MS2 predicts that SnZnSi2O6 (R3, #146) has a calculated direct band gap of 3.168 eV.
ωB97X predicts that OsO4 (I-42m, #121) (P = 4 GPa) has a calculated direct band gap of 9.473 eV.